DFT results

Within r2SCAN+rVV10, K8Ag8Mg8HfSn7O32 (P1) is found to have a heat of formation of -1.93 eV/atom.
ScCo4Bi (F-43m) was studied in DFT-r2SCAN, where its heat of formation equals 0.01 eV/atom.
Within r2SCAN+rVV10, Rb5AgP2 (P63/mmc) is found to have a heat of formation of -0.36 eV/atom.
Within DFT-r2SCAN, Ti3N4 (P-3m1) is found to have a heat of formation of -1.50 eV/atom.
LiGdMgN2 (P2/m) was studied in DFT-r2SCAN, where its heat of formation equals -1.12 eV/atom.
B4As2O9 (P3) was studied in DFT-r2SCAN, where its heat of formation equals -2.06 eV/atom.
Within DFT-r2SCAN, coulsonite (FeV2O4) is found to have a heat of formation of -2.31 eV/atom.
CrSn3Ge12Te16 (R3m) was studied in DFT-r2SCAN, where its heat of formation equals -0.07 eV/atom.
Within r2SCAN+U, LaCu3Ti4O12 (Im-3) is found to have a heat of formation of -2.67 eV/atom.
Zr7WB16 (P6/mmm) was studied in DFT-r2SCAN, where its heat of formation equals -0.94 eV/atom.
CsTa8Si8N20 (P-6m2) was studied in DFT-r2SCAN, where its heat of formation equals -1.26 eV/atom.
Within r2SCAN+rVV10, Nb2PdSe6 (P21/c) is found to have a heat of formation of -0.80 eV/atom.
Ni8CrNb15O48 (P1) was studied in r2SCAN+U, where its heat of formation equals -2.57 eV/atom.
OsPd8Au3Sn12 (P2/m) was studied in DFT-r2SCAN, where its heat of formation equals -0.33 eV/atom.
Tl(OH)2F (C2) was studied in r2SCAN+rVV10, where its heat of formation equals -1.16 eV/atom.
Y4N2Te3 (Pnnm) was studied in r2SCANh, where its heat of formation equals -1.78 eV/atom.
Within DFT-HSE06, Co7AuAs16O48 (C2/m) is found to have a heat of formation of -1.26 eV/atom.
Within r2SCAN+rVV10, Hf3SnS8 (P-3m1) is found to have a heat of formation of -1.44 eV/atom.
Co2Pd2Pt (P4/mmm) was studied in DFT-r2SCAN, where its heat of formation equals -0.07 eV/atom.
Within DFT-r2SCAN, chalcopyrite AgFeSe2 (I-42d) is found to have a heat of formation of -0.32 eV/atom.
Within DFT-r2SCAN, Y3IrC (Pnma) is found to have a heat of formation of -0.58 eV/atom.
La23GdCu7MnO48 (Cm) was studied in r2SCAN+U, where its heat of formation equals -3.06 eV/atom.
Within DFT-r2SCAN, Na2La14Ge7Te8 (C2/m) is found to have a heat of formation of -1.34 eV/atom.
ThSn2O4 (I4/mmm) was studied in r2SCAN+rVV10, where its heat of formation equals -2.61 eV/atom.
AgAlO2 (P63/mmc) was studied in DFT-HSE06, where its heat of formation equals -2.03 eV/atom.
InGaS2 (I4/mcm) was studied in DFT-r2SCAN, where its heat of formation equals -0.65 eV/atom.
B2SO6 (P21/c) was studied in r2SCAN+rVV10, where its heat of formation equals -1.96 eV/atom.
Y3AlO6 (R-3) was studied in r2SCANh, where its heat of formation equals -3.72 eV/atom.
Mg3Sc2Al8Te8S10 (R-3m) was studied in DFT-r2SCAN, where its heat of formation equals -1.17 eV/atom.
NiGe (Pm-3m) was studied in DFT-r2SCAN, where its heat of formation equals 0.04 eV/atom.
Lu2BiSc(BO3)4 (P1) was studied in DFT-r2SCAN, where its heat of formation equals -2.96 eV/atom.
Within r2SCAN+rVV10, CdSnF6 (Pn-3) is found to have a heat of formation of -2.66 eV/atom.